crystal  symmetry  system  method  electronic density of states near the Fermi level (within about 0.2 eV) [states/eV per atom]
Au2Ga2Sn  P63/mmc  -  HSE06  0.290
alpha-ZrSi  Pnma  (110) surface, 8.3 Å film  r2SCAN  0.450